Relaxed structures from a DFT study of AlI3 adsorbed on Al-terminated θ-CuAl2(001) precovered with 2.2 acac per nm²

They can include metastable forms and reference structures, such as a clean host or a free molecule. Learned potentials proposed many of the starting structures, and made any amorphous part.

A slab (Al81C20Cu30H28I3O8), relaxed in rev-vdW-DF2 with the first 60 atoms held:
170
Lattice="13.5152 0 0 0 13.5152 0 0 0 27.5" pbc="T T F"
Al 2.275 0.068 6
Al 5.474 0.428 6
Al 13.447 2.275 6
Al 3.131 2.635 6
Al 7.681 2.771 6
Al 10.88 3.131 6
Al 5.338 4.978 6
Al 8.537 5.338 6
Al 13.087 5.474 6
Al 2.771 5.834 6
Al 10.744 7.681 6
Al 0.428 8.041 6
Al 4.978 8.177 6
Al 8.177 8.537 6
Al 2.635 10.384 6
Al 5.834 10.744 6
Al 10.384 10.88 6
Al 0.068 11.24 6
Al 8.041 13.087 6
Al 11.24 13.447 6
Cu 0 0 7.218
Cu 9.461 1.352 7.218
Cu 5.406 2.703 7.218
Cu 1.352 4.055 7.218
Cu 10.812 5.406 7.218
Cu 6.758 6.758 7.218
Cu 2.703 8.109 7.218
Cu 12.164 9.461 7.218
Cu 8.109 10.812 7.218
Cu 4.055 12.164 7.218
Al 3.987 0.924 8.435
Al 7.186 1.284 8.435
Al 11.736 1.419 8.435
Al 1.419 1.779 8.435
Al 9.393 3.627 8.435
Al 12.591 3.987 8.435
Al 3.627 4.122 8.435
Al 6.826 4.482 8.435
Al 1.284 6.33 8.435
Al 4.482 6.69 8.435
Al 9.033 6.826 8.435
Al 12.232 7.186 8.435
Al 6.69 9.033 8.435
Al 9.889 9.393 8.435
Al 0.924 9.529 8.435
Al 4.122 9.889 8.435
Al 12.096 11.736 8.435
Al 1.779 12.096 8.435
Al 6.33 12.232 8.435
Al 9.529 12.591 8.435
Cu 0 0 9.653
Cu 9.461 1.352 9.653
Cu 5.406 2.703 9.653
Cu 1.352 4.055 9.653
Cu 10.812 5.406 9.653
Cu 6.758 6.758 9.653
Cu 2.703 8.109 9.653
Cu 12.164 9.461 9.653
Cu 8.109 10.812 9.653
Cu 4.055 12.164 9.653
Al 5.592 0.401 10.711
Al 8.495 5.277 10.73
Al 5.789 10.67 10.743
Al 2.248 0.079 10.834
Al 13.467 2.276 10.849
Al 7.664 2.751 10.791
Al 10.928 3.116 10.797
Al 5.285 4.966 10.84
Al 13.1 5.502 10.817
Al 8.287 8.52 10.751
Al 2.637 10.353 10.822
Al 10.394 10.917 10.759
Al 0.084 11.216 10.753
Al 3.11 2.652 10.868
Al 2.699 5.827 10.914
Al 10.815 7.681 10.879
Al 0.41 8.044 10.899
Al 4.915 8.133 10.854
Al 8.134 13.07 10.893
Al 11.229 13.492 10.888
Cu 9.455 1.382 12.07
Cu 10.802 5.461 12.092
Cu 6.734 6.762 12.136
Cu 12.152 9.475 12.062
Cu 13.466 0.09 12.195
Cu 5.423 2.684 12.168
Cu 1.328 4.002 12.191
Cu 2.633 8.126 12.226
Cu 8.121 10.822 12.155
Cu 4.022 12.067 12.163
Al 3.899 0.907 12.844
Al 6.553 9.101 12.833
Al 9.015 6.891 12.938
Al 1.56 11.878 12.937
Al 6.335 12.4 12.874
Al 9.259 3.754 12.959
Al 12.481 3.953 13.046
Al 4.378 6.501 13.031
Al 11.951 11.789 12.983
Al 7.378 1.7 13.35
Al 3.563 3.977 13.305
Al 6.733 4.551 13.308
Al 1.137 6.295 13.256
Al 10.043 9.757 13.295
Al 11.572 1.428 13.375
Al 12.157 7.22 13.383
Al 0.697 9.38 13.44
Al 9.455 12.671 13.433
Al 1.004 1.911 13.543
Al 3.628 9.987 13.534
O 6.902 0.086 14.182
O 9.623 8.14 14.166
O 2.705 1.065 14.321
O 5.422 9.433 14.324
C 10.917 7.794 14.945
O 10.846 1 15.012
C 8.189 13.252 14.967
O 0.041 9.187 15.122
H 4.372 12.56 15.062
O 0.401 2.049 15.285
H 7.152 7.586 15.303
O 3.023 10.19 15.259
H 10.161 5.807 15.44
C 2.767 0.394 15.488
H 7.805 9.21 15.531
H 7.35 11.322 15.503
C 8.554 1.038 15.599
C 9.814 1.573 15.635
C 5.67 9.081 15.609
C 11.236 9.089 15.611
C 12.464 9.686 15.694
H 4.852 0.563 15.84
H 10.791 3.478 15.791
H 13.229 11.687 15.824
C 4.072 13.297 15.83
Al 3.602 4.191 15.872
C 10.537 6.713 15.945
C 7.014 8.523 15.874
C 7.776 12.212 15.993
I 6.295 4.824 16.115
I 1.907 6.289 16.115
H 7.796 1.509 16.246
H 10.437 9.525 16.232
C 0.614 1.273 16.302
C 1.707 0.397 16.373
C 10.098 2.849 16.375
C 3.447 9.789 16.417
C 12.651 10.978 16.442
H 11.431 6.428 16.523
H 9.175 3.405 16.586
C 4.726 9.241 16.602
H 8.658 11.892 16.571
H 9.764 7.064 16.654
H 11.69 11.434 16.713
H 7.029 12.613 16.703
H 4.042 12.816 16.816
H 7.156 8.306 16.94
H 12.217 0.941 17.147
H 10.597 2.634 17.334
H 1.843 13.356 17.299
C 13.179 1.389 17.445
H 1.602 9.338 17.355
H 13.234 10.808 17.361
H 5.007 8.921 17.604
C 2.498 9.947 17.557
H 2.165 10.995 17.622
H 13.001 2.452 17.665
I 3.365 3.068 18.207
H 0.041 0.886 18.343
H 2.942 9.639 18.51

A slab (Al81C20Cu30H28I3O8), relaxed in rev-vdW-DF2 with the first 60 atoms held:
170
Lattice="13.5152 0 0 0 13.5152 0 0 0 27.5" pbc="T T F"
Al 2.275 0.068 6
Al 5.474 0.428 6
Al 13.447 2.275 6
Al 3.131 2.635 6
Al 7.681 2.771 6
Al 10.88 3.131 6
Al 5.338 4.978 6
Al 8.537 5.338 6
Al 13.087 5.474 6
Al 2.771 5.834 6
Al 10.744 7.681 6
Al 0.428 8.041 6
Al 4.978 8.177 6
Al 8.177 8.537 6
Al 2.635 10.384 6
Al 5.834 10.744 6
Al 10.384 10.88 6
Al 0.068 11.24 6
Al 8.041 13.087 6
Al 11.24 13.447 6
Cu 0 0 7.218
Cu 9.461 1.352 7.218
Cu 5.406 2.703 7.218
Cu 1.352 4.055 7.218
Cu 10.812 5.406 7.218
Cu 6.758 6.758 7.218
Cu 2.703 8.109 7.218
Cu 12.164 9.461 7.218
Cu 8.109 10.812 7.218
Cu 4.055 12.164 7.218
Al 3.987 0.924 8.435
Al 7.186 1.284 8.435
Al 11.736 1.419 8.435
Al 1.419 1.779 8.435
Al 9.393 3.627 8.435
Al 12.591 3.987 8.435
Al 3.627 4.122 8.435
Al 6.826 4.482 8.435
Al 1.284 6.33 8.435
Al 4.482 6.69 8.435
Al 9.033 6.826 8.435
Al 12.232 7.186 8.435
Al 6.69 9.033 8.435
Al 9.889 9.393 8.435
Al 0.924 9.529 8.435
Al 4.122 9.889 8.435
Al 12.096 11.736 8.435
Al 1.779 12.096 8.435
Al 6.33 12.232 8.435
Al 9.529 12.591 8.435
Cu 0 0 9.653
Cu 9.461 1.352 9.653
Cu 5.406 2.703 9.653
Cu 1.352 4.055 9.653
Cu 10.812 5.406 9.653
Cu 6.758 6.758 9.653
Cu 2.703 8.109 9.653
Cu 12.164 9.461 9.653
Cu 8.109 10.812 9.653
Cu 4.055 12.164 9.653
Al 2.314 0.178 10.735
Al 5.539 0.398 10.715
Al 7.695 2.793 10.829
Al 5.298 4.974 10.827
Al 8.53 5.326 10.761
Al 13.086 5.42 10.848
Al 2.78 5.809 10.8
Al 10.678 7.668 10.817
Al 0.415 7.973 10.772
Al 10.405 10.997 10.764
Al 0.192 11.219 10.784
Al 8.048 13.069 10.752
Al 13.48 2.255 10.898
Al 3.151 2.721 10.933
Al 10.878 3.099 10.879
Al 8.079 8.535 10.919
Al 2.755 10.321 10.943
Al 5.845 10.704 10.912
Al 11.277 0.051 10.965
Al 4.986 8.141 10.987
Cu 4.084 12.186 12.042
Cu 9.415 1.344 12.074
Cu 5.393 2.712 12.105
Cu 10.776 5.37 12.135
Cu 6.765 6.668 12.056
Cu 12.173 9.467 12.131
Cu 8.115 10.775 12.141
Cu 0.015 0.006 12.177
Cu 1.376 3.998 12.19
Cu 2.74 8.061 12.193
Al 12.416 7.089 12.95
Al 4.044 0.868 12.956
Al 7.092 1.113 12.971
Al 12.547 3.826 13.031
Al 9.861 9.219 12.958
Al 11.978 11.74 12.971
Al 1.84 12.185 13.017
Al 6.899 4.408 13.074
Al 0.93 9.495 13.103
Al 9.185 12.692 13.222
Al 9.423 3.568 13.346
Al 8.891 6.411 13.313
Al 4.525 6.537 13.306
Al 6.325 12.129 13.292
Al 1.662 6.155 13.355
Al 4.271 10.103 13.43
Al 1.147 1.763 13.52
Al 3.601 3.982 13.513
Al 6.566 8.704 13.485
Al 11.463 1.48 13.668
O 2.871 1.408 14.246
O 9.246 7.995 14.232
O 10.698 12.274 14.216
O 1.607 10.833 14.261
O 5.37 7.468 14.728
O 5.578 11.234 14.744
O 10.101 2.567 14.801
C 2.939 10.464 14.94
H 5.452 1.962 15.016
C 7.964 8.467 14.973
C 11.102 13.512 15.045
O 0.387 2.049 15.119
C 3.345 2.592 15.102
H 2.198 8.469 15.325
H 8.815 10.459 15.282
Al 12.504 7.016 15.522
H 13.059 12.633 15.472
C 9.462 1.739 15.676
C 6.167 6.932 15.704
C 4.815 11.822 15.731
C 9.884 0.451 15.773
C 4.664 2.193 15.75
H 7.606 2.802 15.786
C 7.457 7.335 15.798
C 3.483 11.592 15.75
C 2.638 9.313 15.873
C 8.395 9.619 15.862
H 5.015 5.157 16.024
C 12.173 13.031 15.999
C 1.055 2.477 16.215
C 2.374 2.78 16.203
I 1.36 5.971 16.172
H 3.576 8.948 16.321
H 6.271 13.305 16.299
H 4.511 1.323 16.405
H 5.031 3.024 16.373
H 7.515 10 16.401
C 8.35 2.345 16.461
H 9.423 13.311 16.525
H 12.512 0.358 16.613
C 5.503 5.953 16.612
H 8.079 6.939 16.609
H 9.153 9.295 16.596
I 12.363 9.328 16.603
H 2.875 12.027 16.554
I 10.803 5.463 16.671
H 1.943 9.6 16.68
H 11.781 12.242 16.663
C 5.611 12.553 16.761
H 7.857 1.595 17.093
H 2.8 3.154 17.137
H 8.737 3.158 17.099
H 12.797 3.18 17.188
H 4.705 6.448 17.191
H 6.225 5.504 17.307
H 6.263 11.835 17.288
C 0.207 2.636 17.439
H 4.963 13.035 17.503
H 13.429 1.659 17.855
H 0.742 3.189 18.221

A slab (Al81C20Cu30H28I3O8), relaxed in rev-vdW-DF2 with the first 60 atoms held:
170
Lattice="13.5152 0 0 0 13.5152 0 0 0 27.5" pbc="T T F"
Al 2.275 0.068 6
Al 5.474 0.428 6
Al 13.447 2.275 6
Al 3.131 2.635 6
Al 7.681 2.771 6
Al 10.88 3.131 6
Al 5.338 4.978 6
Al 8.537 5.338 6
Al 13.087 5.474 6
Al 2.771 5.834 6
Al 10.744 7.681 6
Al 0.428 8.041 6
Al 4.978 8.177 6
Al 8.177 8.537 6
Al 2.635 10.384 6
Al 5.834 10.744 6
Al 10.384 10.88 6
Al 0.068 11.24 6
Al 8.041 13.087 6
Al 11.24 13.447 6
Cu 0 0 7.218
Cu 9.461 1.352 7.218
Cu 5.406 2.703 7.218
Cu 1.352 4.055 7.218
Cu 10.812 5.406 7.218
Cu 6.758 6.758 7.218
Cu 2.703 8.109 7.218
Cu 12.164 9.461 7.218
Cu 8.109 10.812 7.218
Cu 4.055 12.164 7.218
Al 3.987 0.924 8.435
Al 7.186 1.284 8.435
Al 11.736 1.419 8.435
Al 1.419 1.779 8.435
Al 9.393 3.627 8.435
Al 12.591 3.987 8.435
Al 3.627 4.122 8.435
Al 6.826 4.482 8.435
Al 1.284 6.33 8.435
Al 4.482 6.69 8.435
Al 9.033 6.826 8.435
Al 12.232 7.186 8.435
Al 6.69 9.033 8.435
Al 9.889 9.393 8.435
Al 0.924 9.529 8.435
Al 4.122 9.889 8.435
Al 12.096 11.736 8.435
Al 1.779 12.096 8.435
Al 6.33 12.232 8.435
Al 9.529 12.591 8.435
Cu 0 0 9.653
Cu 9.461 1.352 9.653
Cu 5.406 2.703 9.653
Cu 1.352 4.055 9.653
Cu 10.812 5.406 9.653
Cu 6.758 6.758 9.653
Cu 2.703 8.109 9.653
Cu 12.164 9.461 9.653
Cu 8.109 10.812 9.653
Cu 4.055 12.164 9.653
Al 8.522 5.222 10.7
Al 10.636 7.723 10.747
Al 10.449 10.973 10.652
Al 11.268 0.026 10.834
Al 3.114 2.626 10.815
Al 10.939 3.101 10.775
Al 5.289 5.012 10.786
Al 2.759 5.824 10.765
Al 0.453 7.98 10.8
Al 2.606 10.393 10.776
Al 5.817 10.704 10.783
Al 0.041 11.228 10.834
Al 7.976 13.112 10.84
Al 2.311 0.106 10.852
Al 5.413 0.451 10.893
Al 7.684 2.689 10.857
Al 13.098 5.371 10.888
Al 8.072 8.543 10.926
Al 13.482 2.265 10.974
Al 4.981 8.19 10.955
Cu 10.864 5.467 12.036
Cu 8.204 10.734 12.037
Cu 5.428 2.749 12.122
Cu 1.352 4.022 12.095
Cu 6.78 6.729 12.093
Cu 12.223 9.396 12.133
Cu 0.033 0.025 12.157
Cu 9.423 1.303 12.227
Cu 2.687 8.042 12.155
Cu 4.069 12.171 12.167
Al 12.397 7.112 12.892
Al 9.771 12.315 12.88
Al 3.683 4.235 13.047
Al 6.974 4.47 12.969
Al 9.064 6.745 12.959
Al 9.99 9.411 13.044
Al 1.649 11.961 12.968
Al 6.455 11.886 13.114
Al 9.855 3.676 13.152
Al 3.97 1.138 13.322
Al 1.673 6.14 13.284
Al 4.554 6.757 13.302
Al 0.867 9.436 13.335
Al 3.484 9.952 13.339
Al 7.031 1.433 13.364
Al 1.439 1.788 13.385
Al 11.661 0.556 13.502
Al 12.328 11.47 13.473
Al 6.747 8.91 13.633
Al 12.816 3.92 13.703
O 8.312 3.824 14.128
O 0.106 6.595 14.182
O 9.422 8.056 14.221
O 6.47 13.373 14.166
O 11.205 3.184 14.295
O 6.016 10.512 14.261
C 4.293 12.224 14.342
C 9.376 1.594 14.41
C 8.145 2.447 14.745
O 5.506 7.699 14.688
H 3.275 12.4 14.743
C 5.046 13.496 14.697
H 9.127 0.581 14.783
C 10.839 1.84 14.839
O 0.563 2.803 14.797
C 4.643 10.788 14.774
C 13.132 5.412 15.024
C 8.165 8.476 15
H 11.169 6.33 15.315
H 9.059 10.425 15.434
C 6.277 7.028 15.629
C 1.202 3.641 15.689
C 7.593 7.318 15.743
H 3.038 2.534 15.821
C 0.786 4.926 15.802
H 5.084 5.249 15.801
C 12.006 5.919 15.907
C 8.63 9.552 15.961
Al 13.007 11.312 15.955
C 5.138 0.342 16.166
C 7.829 2.676 16.207
I 0.955 9.05 16.203
H 5.451 1.388 16.302
C 11.136 1.809 16.323
H 6.841 3.151 16.322
C 4.606 10.506 16.26
C 5.531 6.028 16.446
H 12.22 1.878 16.504
C 2.336 3.076 16.476
H 11.605 5.078 16.495
H 8.18 6.805 16.517
H 4.712 9.429 16.457
I 1.229 13.156 16.544
H 4.153 0.221 16.639
H 1.261 5.571 16.553
H 12.351 6.702 16.603
H 7.78 9.923 16.553
H 8.574 3.335 16.685
H 9.397 9.169 16.655
H 3.647 10.837 16.684
H 5.857 13.215 16.701
H 10.791 0.859 16.759
H 7.815 1.72 16.752
H 5.421 11.034 16.783
H 10.64 2.638 16.855
H 2.873 3.883 16.992
H 4.697 6.515 16.98
H 1.973 2.354 17.223
H 6.194 5.549 17.178
I 11.338 11.332 17.903

A slab (Al81C20Cu30H28I3O8), relaxed in rev-vdW-DF2 with the first 60 atoms held:
170
Lattice="13.5152 0 0 0 13.5152 0 0 0 27.5" pbc="T T F"
Al 2.275 0.068 6
Al 5.474 0.428 6
Al 13.447 2.275 6
Al 3.131 2.635 6
Al 7.681 2.771 6
Al 10.88 3.131 6
Al 5.338 4.978 6
Al 8.537 5.338 6
Al 13.087 5.474 6
Al 2.771 5.834 6
Al 10.744 7.681 6
Al 0.428 8.041 6
Al 4.978 8.177 6
Al 8.177 8.537 6
Al 2.635 10.384 6
Al 5.834 10.744 6
Al 10.384 10.88 6
Al 0.068 11.24 6
Al 8.041 13.087 6
Al 11.24 13.447 6
Cu 0 0 7.218
Cu 9.461 1.352 7.218
Cu 5.406 2.703 7.218
Cu 1.352 4.055 7.218
Cu 10.812 5.406 7.218
Cu 6.758 6.758 7.218
Cu 2.703 8.109 7.218
Cu 12.164 9.461 7.218
Cu 8.109 10.812 7.218
Cu 4.055 12.164 7.218
Al 3.987 0.924 8.435
Al 7.186 1.284 8.435
Al 11.736 1.419 8.435
Al 1.419 1.779 8.435
Al 9.393 3.627 8.435
Al 12.591 3.987 8.435
Al 3.627 4.122 8.435
Al 6.826 4.482 8.435
Al 1.284 6.33 8.435
Al 4.482 6.69 8.435
Al 9.033 6.826 8.435
Al 12.232 7.186 8.435
Al 6.69 9.033 8.435
Al 9.889 9.393 8.435
Al 0.924 9.529 8.435
Al 4.122 9.889 8.435
Al 12.096 11.736 8.435
Al 1.779 12.096 8.435
Al 6.33 12.232 8.435
Al 9.529 12.591 8.435
Cu 0 0 9.653
Cu 9.461 1.352 9.653
Cu 5.406 2.703 9.653
Cu 1.352 4.055 9.653
Cu 10.812 5.406 9.653
Cu 6.758 6.758 9.653
Cu 2.703 8.109 9.653
Cu 12.164 9.461 9.653
Cu 8.109 10.812 9.653
Cu 4.055 12.164 9.653
Al 2.28 0.078 10.732
Al 5.514 0.394 10.815
Al 3.1 2.623 10.794
Al 7.71 2.798 10.803
Al 5.301 5.004 10.815
Al 8.537 5.356 10.788
Al 2.749 5.833 10.784
Al 10.625 7.692 10.764
Al 0.424 7.936 10.789
Al 10.398 10.995 10.773
Al 0.198 11.233 10.774
Al 8.067 13.085 10.786
Al 11.268 0.052 10.919
Al 13.429 2.28 10.918
Al 10.877 3.138 10.938
Al 13.05 5.359 10.915
Al 4.976 8.177 10.937
Al 8.054 8.569 10.926
Al 2.772 10.347 10.928
Al 5.843 10.73 10.929
Cu 9.437 1.381 12.08
Cu 5.396 2.688 12.108
Cu 1.363 4.019 12.075
Cu 6.729 6.719 12.072
Cu 4.103 12.177 12.092
Cu 13.512 0.024 12.17
Cu 10.781 5.402 12.188
Cu 2.701 8.086 12.186
Cu 12.19 9.465 12.182
Cu 8.115 10.822 12.19
Al 3.789 1.008 12.941
Al 12.378 7.136 12.94
Al 9.858 9.23 12.939
Al 11.95 11.783 12.946
Al 7.116 1.162 13.013
Al 3.687 4.226 13.016
Al 6.954 4.382 13
Al 1 9.737 12.972
Al 1.934 12.485 13.209
Al 1.669 6.124 13.319
Al 9.139 12.782 13.332
Al 11.646 1.452 13.413
Al 1.282 1.869 13.406
Al 9.476 3.549 13.404
Al 12.657 3.969 13.388
Al 8.821 6.417 13.351
Al 4.544 6.745 13.372
Al 6.663 8.925 13.416
Al 4.148 9.922 13.399
Al 6.288 12.15 13.366
O 0.079 6.529 14.21
O 9.255 8.018 14.208
O 10.733 12.383 14.217
O 1.668 10.977 14.259
C 11.148 0.172 14.97
O 0.902 2.529 15.043
O 9.944 2.845 15.008
C 13.176 5.222 14.959
O 5.29 7.203 14.962
C 7.948 8.411 14.965
C 2.903 10.357 15.019
O 5.543 11.738 15.008
H 1.688 8.549 15.084
H 4.328 0.775 15.398
H 11.202 6.057 15.393
H 8.734 10.393 15.441
H 13.127 12.858 15.397
C 9.913 0.581 15.698
C 9.41 1.849 15.731
C 1.406 3.549 15.749
C 0.893 4.814 15.69
C 6.276 6.647 15.675
C 7.547 7.15 15.654
C 4.555 12.219 15.701
H 5.531 4.644 15.797
C 2.273 9.196 15.762
H 7.416 2.605 15.93
C 12.076 5.64 15.921
C 3.394 11.458 15.948
C 12.251 13.269 15.929
H 3.423 2.874 15.984
C 8.349 9.492 15.95
C 4.675 0.105 16.214
H 3.05 8.556 16.203
H 5.716 0.356 16.447
H 1.317 5.552 16.387
H 8.269 6.716 16.36
H 2.579 12.033 16.416
H 9.482 13.366 16.399
H 12.595 0.635 16.493
H 11.731 4.756 16.48
C 5.892 5.442 16.474
H 7.471 9.797 16.541
C 8.232 2.228 16.574
C 2.578 3.204 16.616
H 12.44 6.393 16.643
H 1.597 9.538 16.567
H 11.893 12.51 16.647
H 9.122 9.129 16.651
H 4.027 0.294 17.082
H 6.731 5.058 17.068
H 5.056 5.694 17.145
H 7.864 1.383 17.17
H 2.903 4.056 17.226
H 2.323 2.361 17.278
H 8.507 3.053 17.251
Al 4.134 10.938 18.121
I 4.425 8.468 18.628
I 6.403 11.952 18.736
I 2.215 12.049 19.363

A slab (Al80C20Cu30H28O8), relaxed in rev-vdW-DF2 with the first 60 atoms held:
166
Lattice="13.5152 0 0 0 13.5152 0 0 0 27.5" pbc="T T F"
Al 2.275 0.068 6
Al 5.474 0.428 6
Al 13.447 2.275 6
Al 3.131 2.635 6
Al 7.681 2.771 6
Al 10.88 3.131 6
Al 5.338 4.978 6
Al 8.537 5.338 6
Al 13.087 5.474 6
Al 2.771 5.834 6
Al 10.744 7.681 6
Al 0.428 8.041 6
Al 4.978 8.177 6
Al 8.177 8.537 6
Al 2.635 10.384 6
Al 5.834 10.744 6
Al 10.384 10.88 6
Al 0.068 11.24 6
Al 8.041 13.087 6
Al 11.24 13.447 6
Cu 0 0 7.218
Cu 9.461 1.352 7.218
Cu 5.406 2.703 7.218
Cu 1.352 4.055 7.218
Cu 10.812 5.406 7.218
Cu 6.758 6.758 7.218
Cu 2.703 8.109 7.218
Cu 12.164 9.461 7.218
Cu 8.109 10.812 7.218
Cu 4.055 12.164 7.218
Al 3.987 0.924 8.435
Al 7.186 1.284 8.435
Al 11.736 1.419 8.435
Al 1.419 1.779 8.435
Al 9.393 3.627 8.435
Al 12.591 3.987 8.435
Al 3.627 4.122 8.435
Al 6.826 4.482 8.435
Al 1.284 6.33 8.435
Al 4.482 6.69 8.435
Al 9.033 6.826 8.435
Al 12.232 7.186 8.435
Al 6.69 9.033 8.435
Al 9.889 9.393 8.435
Al 0.924 9.529 8.435
Al 4.122 9.889 8.435
Al 12.096 11.736 8.435
Al 1.779 12.096 8.435
Al 6.33 12.232 8.435
Al 9.529 12.591 8.435
Cu 0 0 9.653
Cu 9.461 1.352 9.653
Cu 5.406 2.703 9.653
Cu 1.352 4.055 9.653
Cu 10.812 5.406 9.653
Cu 6.758 6.758 9.653
Cu 2.703 8.109 9.653
Cu 12.164 9.461 9.653
Cu 8.109 10.812 9.653
Cu 4.055 12.164 9.653
Al 5.519 0.4 10.741
Al 0.424 7.974 10.745
Al 8.032 13.077 10.75
Al 2.3 0.166 10.755
Al 7.692 2.784 10.83
Al 5.298 4.974 10.842
Al 8.531 5.318 10.753
Al 13.098 5.45 10.809
Al 2.786 5.811 10.803
Al 10.686 7.672 10.822
Al 10.389 10.995 10.758
Al 0.173 11.211 10.79
Al 13.459 2.247 10.866
Al 3.149 2.712 10.916
Al 10.866 3.104 10.882
Al 8.082 8.536 10.905
Al 2.736 10.337 10.922
Al 5.826 10.719 10.923
Al 11.26 0.047 10.951
Al 4.992 8.152 10.963
Cu 9.409 1.351 12.089
Cu 5.398 2.711 12.114
Cu 1.368 3.996 12.136
Cu 6.757 6.678 12.054
Cu 2.765 8.083 12.133
Cu 4.041 12.199 12.077
Cu 10.801 5.408 12.164
Cu 12.148 9.451 12.163
Cu 8.082 10.777 12.151
Cu 13.512 13.498 12.167
Al 9.835 9.224 12.942
Al 11.925 11.752 12.95
Al 3.994 0.915 12.994
Al 7.074 1.109 13.003
Al 12.565 3.857 12.961
Al 12.454 7.095 13.032
Al 1.787 12.106 13.024
Al 6.932 4.407 13.055
Al 0.906 9.386 13.072
Al 1.448 6.249 13.177
Al 9.157 12.698 13.215
Al 9.457 3.569 13.335
Al 8.88 6.446 13.259
Al 4.488 6.609 13.298
Al 6.271 12.111 13.316
Al 1.101 1.763 13.445
Al 3.595 4.093 13.414
Al 6.598 8.749 13.448
Al 4.188 10.037 13.422
Al 11.511 1.49 13.655
O 9.245 7.997 14.241
O 10.67 12.311 14.229
O 2.793 1.534 14.258
O 1.528 10.715 14.254
O 5.361 7.527 14.724
O 5.465 11.203 14.75
O 10.194 2.645 14.831
C 11.129 0.022 15.049
O 0.262 2.051 15.018
C 3.215 2.784 15.012
C 7.972 8.485 14.969
C 2.839 10.301 14.96
H 5.259 2.053 15.274
H 2.067 8.277 15.299
H 8.848 10.469 15.265
H 13.072 12.604 15.408
C 9.556 1.82 15.715
C 6.149 6.981 15.696
C 4.678 11.748 15.734
C 9.951 0.525 15.811
H 7.677 2.844 15.833
C 7.446 7.365 15.794
C 3.366 11.422 15.79
C 4.394 2.373 15.88
C 0.8 2.947 15.886
C 2.111 3.294 15.869
C 2.459 9.14 15.867
C 8.424 9.636 15.852
H 5.006 5.204 15.978
C 12.209 13.001 15.971
H 5.968 13.407 16.195
H 12.516 4.051 16.262
H 3.352 8.792 16.407
H 7.558 10.03 16.405
C 8.458 2.448 16.507
H 4.721 3.215 16.507
H 12.59 0.294 16.61
H 4.097 1.55 16.55
H 2.433 4.039 16.602
C 5.471 5.996 16.587
H 8.057 6.955 16.61
H 9.187 9.303 16.58
H 1.696 9.446 16.607
H 2.752 11.835 16.601
H 11.811 12.193 16.612
H 9.475 13.398 16.566
C 5.415 12.604 16.711
C 13.311 3.534 16.829
H 8.845 3.306 17.082
H 4.657 6.483 17.149
H 8.003 1.726 17.198
H 6.163 11.992 17.244
H 6.178 5.544 17.295
H 12.816 2.736 17.407
H 4.734 13.047 17.449
H 0.257 4.246 17.526
